First-principles data

We ran WC on a (001) slab of GdP (approximately 8 Å thick, with Zr on the outermost Gd sites) and found that its computed band gap is 0.00 eV. We ran PBEsol on orthorhombic SrCu2O3 (space group Pmmn) and found that its density of states within about 0.4 eV of the Fermi level is 0.300 states/eV per atom. We ran LDA on the (010) facet of orthorhombic ordered Cd0.5Zn0.5O (space group Pna21) (3.4 Å thick) (remark: doubtful: it includes the strain energy of another functional's geometry) and found that its surface energy is 0.93 J/m2. We ran SevenNet-0 (machine-learned potential) on cubic ZnGaBi (space group F-43m) and found that its elastic constant C11 is 52.48 GPa, its elastic constant C12 is 40.59 GPa and its elastic constant C44 is -1.99 GPa. We ran SCAN+rVV10 on the (100) surface of ErCrO3 (space group Pnma) (5.5 Å film) and found that its net magnetic moment is 1.20 μB/atom. When a neutral H interstitial defect (H_i) in hexagonal Hf2Ge (space group P-62m) (supercell size: 27 atoms) is calculated with r2SCAN, the largest shift of a host atom is 0.073 Å. When tetragonal Nb2CoIrPb2 (space group P-4m2) is calculated with MS2, the computed band gap is 0.84 eV. We ran r2SCAN on a neutral O interstitial in Ba2VPO7 (space group Cm) (33-atom cell, from the pure elements) and found that its formation energy is 0.58 eV. We ran GLLB-SC on the (001) facet of orthorhombic LiCaAs (space group Pnma) (3.9 Å thick) and found that its computed smallest direct gap is 3.025 eV. When Sn2SSe (space group Pmc21) is calculated with PET-OMat-S (machine-learned potential) (remark: doubtful: it includes the strain energy of another functional's geometry), the formation energy is -0.44 eV/atom. We ran HISS on a (100) slab of YInGaN3 (ca. 11 Å thick, in the ordered crystal's own setting) and found that its ionization energy is 6.79 eV. We ran r2SCAN on rhombohedral Ti2NAs (space group R3m) and found that its volume is 12.8 Å³/atom. When orthorhombic La4CoBi2 (space group Cmmm) is calculated with AM05, the formation energy is -0.62 eV/atom. When a neutral vacant Se site (Va_Se) (next to 4 Cd) in monoclinic ordered Cd0.8Hg0.2S0.4Se0.6 (space group Cm) (30-atom simulation cell, with respect to the elemental phases) is calculated with r2SCAN, the formation energy is 3.00 eV. When a neutral Hg-on-Ca antisite in CaHg2 (space group P6/mmm) (36-atom cell, Hg-rich) is calculated with HSE06 (remark: doubtful: it includes the strain energy of another functional's geometry), the formation energy is 0.18 eV. When a sheet of InSe2 (space group C2/m) (1 layer) is calculated with LDA, the electron affinity is 4.99 eV. We ran r2SCAN on trigonal Ba3FeRuZnO9 (space group P3m1) (remark: not the ground state) and found that its net magnetic moment is 0.40 μB/atom. When a neutral As antisite on the N site (As_N) (site 2 of 3) in monoclinic Ga2NAs (space group Pm) (24-atom simulation cell, with respect to the elemental phases) is calculated with PBEsol, the formation energy is -0.43 eV. We ran MACE-MPA-0 (machine-learned potential) on a substitutional Ge impurity at the Ga site (Ge_Ga) in monoclinic CsGaS3 (space group P21/c) (substitution level 1/8) and found that its substitution energy is 1.14 eV. When the (100) facet of tetragonal CsAuH3 (space group I4/mmm) (9.3 Å thick) is calculated with PET-MAD-S 1.6 (machine-learned potential), the surface energy is 0.21 J/m2. We ran PBEsol on Mg8Ga2SnPb (space group I4/mmm) and found that its volume is 24.1 Å³/atom. We ran r2SCAN on a substitutional Br impurity at the S site (Br_S) in cubic WSTe (space group F-43m) (substitution level 1/16) (remark: doubtful: the cells may differ in a second way, such as a distortion that only some of them made, so their differences needn't come from the stated change) and found that its lattice constant a is 10.29 Å and its change in volume per atom is 0.173 %. We ran PET-OMAD-S (machine-learned potential) on tetragonal Ca4Al2N (space group I41/amd) (remark: without LO-TO splitting) and found that its highest zone-center phonon frequency is 426 cm-1. When a neutral S antisite on the Br site (S_Br) in a sheet of ZrSHBr (supercell size: 48 atoms) is calculated with HISS, the net spin moment of the cell is 1 μB and the largest spin moment on one atom is 0.061 μB.